Crystal & System & Method & Remark & Standard deviation over atoms of the initial-state Zn 1s shift [eV] & Lowest initial-state Zn 1s binding-energy shift (relative to their mean) [eV] & Highest initial-state Zn 1s binding-energy shift (relative to their mean) [eV] \\
\hline
amorphous In-Ga-Zn-O (In:Ga:Zn = 1:3:2) & 24 Zn atoms, defect-free, melt-quenched sample 6 & DFT (r2SCAN) & not checked against measurements; a learned potential made the glass & 0.21 & -0.39 & 0.51 \\
amorphous ternary oxide containing gallium and zinc in a mole ratio of 2 to 1 & 24 Zn atoms, defect-free, melt-quenched sample 4 & DFT (r2SCAN) & not checked against measurements; a learned potential made the glass & 0.39 & -0.87 & 0.71 \\